PbS (lead(II) sulfide) [P63mc, No. 186], (11-20) surface, 4.1 Å thick
functional: PET-OMat-S (machine-learned potential)
surface energy: 0.2 J/m²

BaSi (barium monosilicide) [Cmcm, No. 63]
functional: GGA-PBE
remark: doubtful
mean Fermi velocity: 3.090 10⁵ m/s

Hf2MoWO10 [Cm, No. 8]
functional: HSE06
calculated band gap: 1.7 eV

Bi2O2S [Fmmm], neutral S vacancy, 25-atom cell, from the pure elements
functional: SevenNet-0+D3(BJ) (machine-learned potential)
formation energy: 1.9 eV

Li6GeMoO8 [P2, No. 3], point defect F_{O} (next to 5 Li and 1 Mo), 6.25% F-doped
functional: GGA-PBEsol
calculated widest gap near the Fermi level: 1.617 eV
calculated gap between filled and empty levels: 0.536 eV

(010)-oriented WSiGe surface [Pmmn, No. 59], 12.0 Å thick
functional: r²SCAN
density of states within about 0.2 eV of the Fermi level: 0.500 states/eV per atom

(11-20)-oriented Ca4Sb2Se surface [P-6m2, No. 187], 7.4 Å thick
functional: GGA-PBEsol
mean distance to the nearest neighbour: 2.887 Å
distance between the film's outermost nuclei: 5.192 Å
shortest distance between two atoms: 2.701 Å

(10-10)-oriented InAlO3 surface [P63/mmc, No. 194], 5.6 Å thick
functional: GGA-PBEsol
mean distance to the nearest neighbour: 1.894 Å
distance between the film's outermost nuclei: 4.648 Å
shortest distance between two atoms: 1.746 Å